DFT results

A W dopant on a Hf site complexed with a La dopant on a Hf site in monoclinic hafnium dioxide (charge 0, spin 1/2, about C1 symmetry, nucleus: O with 1 W at 2.08 Å and 3 Hf at 2.18 to 2.29 Å, 2.08 Å from the atom with the most spin) was studied in DD-PBE0 on HSE06 geometries, where its ¹⁷O hyperfine coupling (A_xx + A_yy + A_zz)/3 equals 0.32 MHz, its anisotropic ¹⁷O hyperfine coupling constant b (A∥ = a + 2b) equals -4.33 MHz, its ¹⁷O quadrupole coupling constant equals -2.35 MHz and its integrated spin magnetization in the atom's Voronoi volume equals 0.032 electrons.
In on Zn's site next to N on O's site in wurtzite ZnO (P63mc) (charge +1, spin 1/2, about C1 symmetry, nucleus: O with 4 Zn at 1.97 to 1.99 Å, 3.12 Å from the atom with the most spin) was studied in r2SCAN on HSE06 geometries (remark: in a test radical the isotropic part was over 25% off the all-electron value), where its ¹⁷O hyperfine coupling (A_xx + A_yy + A_zz)/3 equals -12.0 MHz and its anisotropic ¹⁷O hyperfine coupling constant b (A∥ = a + 2b) equals -9.19 MHz.
Within HSE, an Os dopant on a Zr site in monoclinic zirconium oxide (charge -1, spin 1/2, about C1 symmetry, nucleus: O with 1 Os at 2.02 Å and 2 Zr at 2.04 to 2.09 Å, 2.02 Å from the atom with the most spin) is found to have a ¹⁷O hyperfine coupling (A_xx + A_yy + A_zz)/3 of -1.86 MHz, an anisotropic ¹⁷O hyperfine coupling constant b (A∥ = a + 2b) of -5.15 MHz, a ¹⁷O quadrupole coupling constant of -3.35 MHz, an EFG asymmetry parameter η of 0.65, an integrated spin magnetization in the atom's Voronoi volume of 0.030 electrons and a p-orbital spin population in the atom's PAW sphere of 0.013 electrons.
Within r2SCAN on HSE06 geometries, a Be dopant on a Ga site complexed with an Al dopant on a Ga site in monoclinic gallia (charge 0, spin 1/2, on the Ga site with 4 O at a mean 1.84 Å and the Ga site with 6 O at a mean 2.00 Å, about C1 symmetry, nucleus: O with 1 Be at 2.01 Å and 2 Ga at 2.08 Å, with the most spin) (remark: in a test radical the isotropic part was over 25% off the all-electron value) is found to have a ¹⁷O hyperfine coupling (A_xx + A_yy + A_zz)/3 of -102 MHz and an anisotropic ¹⁷O hyperfine coupling constant b (A∥ = a + 2b) of -125 MHz.
A Ta dopant on a Hf site complexed with a N dopant on an O site in ordered Hf0.5Zr0.5O2 (Pc) (polar orthorhombic phase, Hf and Zr in alternate (001) planes, charge +1, spin 1/2, on the O site with 2 Hf and 1 Zr at a mean 2.11 Å, about C1 symmetry, nucleus: O with 2 Zr at 2.03 to 2.15 Å and 1 Hf at 2.14 Å, 2.86 Å from the atom with the most spin) was studied in HSE (remark: this charge is never the stable one), where its ¹⁷O hyperfine coupling (A_xx + A_yy + A_zz)/3 equals -6.98 MHz, its anisotropic ¹⁷O hyperfine coupling constant b (A∥ = a + 2b) equals -3.28 MHz, its ¹⁷O quadrupole coupling constant equals 1.85 MHz, its EFG asymmetry parameter η equals 0.85, its integrated spin magnetization in the atom's Voronoi volume equals 0.018 electrons and its net s-electron spin within the atom's projector augmented-wave sphere equals 0.001 electrons.
An Ir dopant on an Al site in α-aluminium oxide (R-3c) (charge -2, spin 1, about C3 symmetry, nucleus: O with 3 Al at 1.78 to 1.91 Å and 1 Ir at 2.32 Å, 2.32 Å from the atom with the most spin, mean of 3 alike) was studied in r2SCAN on HSE06 geometries (remark: this charge is never the stable one; in a test radical the isotropic part was over 25% off the all-electron value), where its ¹⁷O hyperfine coupling (A_xx + A_yy + A_zz)/3 equals -42.3 MHz and its anisotropic ¹⁷O hyperfine coupling constant b (A∥ = a + 2b) equals -6.29 MHz.
Within DD-PBE0 on HSE06 geometries, a H interstitial complexed with a B dopant on a Si site in hafnium orthosilicate (I41/amd) (charge -1, spin 1/2, about C1 symmetry, nucleus: O with 1 Si at 1.65 Å and 2 Hf at 2.08 to 2.26 Å, 2.81 Å from the atom with the most spin) (remark: this charge is never the stable one) is found to have a ¹⁷O hyperfine coupling (A_xx + A_yy + A_zz)/3 of -46.1 MHz, an anisotropic ¹⁷O hyperfine coupling constant b (A∥ = a + 2b) of -7.25 MHz, a ¹⁷O quadrupole coupling constant of 3.04 MHz and an integrated spin magnetization in the atom's Voronoi volume of 0.054 electrons.
Within HSE, an O vacancy defect complexed with an Y dopant on a Ge site in α-quartz germanium oxide (charge 0, spin 1/2, about C1 symmetry, nucleus: O with 2 Ge at 1.72 to 1.76 Å, 5.28 Å from the atom with the most spin) (remark: this charge is never the stable one) is found to have a ¹⁷O hyperfine coupling (A_xx + A_yy + A_zz)/3 of -2.56 MHz, an anisotropic ¹⁷O hyperfine coupling constant b (A∥ = a + 2b) of -0.94 MHz, a ¹⁷O quadrupole coupling constant of -7.82 MHz, an EFG asymmetry parameter η of 0.50, an integrated spin magnetization in the atom's Voronoi volume of 0.005 electrons and a p-orbital spin population in the atom's PAW sphere of 0.004 electrons.